Computed values

Task: estimate the EAM (force field) result for Ta₅W₄Pt (P4/mmm).
Answer: bulk modulus K 228 GPa

Task: estimate the MEAM (force field) result for Fe₅Co (P1̄).
Answer: bulk modulus K 189 GPa

Q: What does PET-OMat-S (machine-learned potential) give for Fe₂Co₂Al₇ (C2/m)?
A: The bulk modulus K is 130 GPa.

Task: estimate the SevenNet-0 (machine-learned potential) result for molybdenum (Mo) (Im3̄m).
Answer: bulk modulus K 252 GPa
As measured, it has a bulk modulus of 261.2 GPa (bcc, polycrystal, 293 K).

Task: estimate the PET-OMat-S (machine-learned potential) result for TiCo₂Al₂ (I4mm).
Answer: bulk modulus K 149 GPa

Task: estimate the r²SCAN+D3(BJ) result for TaNbCl₆Br₂ (C2).
Answer: bulk modulus K 18 GPa

Task: estimate the DFT (PBEsol) result for TiCoNiZn (I4̄m2).
Answer: bulk modulus K 191 GPa

Task: estimate the SevenNet-l3i5 (machine-learned potential) result for HfZrMo₂Si₂ (Pmn2₁).
Answer: bulk modulus K 160 GPa

Task: estimate the DFT (PBEsol) result for Pb₄Sn₄Se₂Te₃S₃ (C2/m).
Answer: bulk modulus K 53 GPa

Q: What does DFT (PBEsol) give for ScAgCuIn (F-43m)?
A: The bulk modulus K is 105 GPa.

Task: estimate the DFT (PBEsol) result for Zr4CoRu3Si4 (P-1) (remark: doubtful: it relaxed to a cell whose proportions differ from the given one's by over 8%).
Answer: bulk modulus K 194 GPa

Task: estimate the DFT (PBEsol) result for CrMnIrSi (F-43m) (remark: doubtful).
Answer: bulk modulus K 241 GPa

Task: estimate the MACE-MPA-0 (machine-learned potential) result for Rb4ZnCdPbSn (Cm).
Answer: bulk modulus K 10 GPa

Task: estimate the PET-OMat-S (machine-learned potential) result for Co₅Ni₂ (C2/m).
Answer: bulk modulus K 171 GPa

Q: What does DFT (PBEsol) give for La4Cu2O (I4/mmm)?
A: The bulk modulus K is 67 GPa.

Q: What does DFT (PBEsol) give for Ir₂RhAl₈ (Immm)?
A: The bulk modulus K is 154 GPa.